Calculated properties

crystal  symmetry  method  result
Sm$_{2}$C$_{3}$N$_{6}$  C2/m  Boltzmann equation in r2SCAN  r2SCAN BTE coherent share of κ$_{lat}$ at 300 K 2.64 %; max/min LTC anisotropy at 300 K (DFT-r2SCAN + BTE) 2.02; 300 K lattice thermal conductivity (LTC) in the lowest-κ direction from r2SCAN Boltzmann transport calculations 5.57 W/mK; mean relative phonon linewidth at 300 K (BTE, r2SCAN) 1.80 %; directionally averaged lattice contribution to the thermal conductivity at 300 K (DFT, r2SCAN) 7.93 W/mK
barium tantalum oxide Ba$_{3}$Ta$_{2}$O$_{8}$  I4$_{1}$/a  Boltzmann equation in r2SCAN  r2SCAN BTE coherent share of κ$_{lat}$ at 300 K 35.39 %; κ$_{ph}$ anisotropy (most conductive over least conductive direction) at T = 300 K in r2SCAN 1.11; smallest principal value of the lattice thermal conductivity tensor at 300 K calculated with the r²SCAN functional 1.32 W/mK; mean relative phonon linewidth at 300 K (r2SCAN) 3.4 %; average κ$_{L}$ at 300 K (BTE, r2SCAN) 1.42 W/mK